First-principles data

* lutetium pyrosilicate (C2/m), tin replacing lutetium, 1/6 substitution: DFT-PBEsol energy of substitution 6.6 eV
* TiNi2Al (P63/mmc), zinc replacing aluminum, 1/8 substitution: DFT-r2SCAN energy of substitution 1.1 eV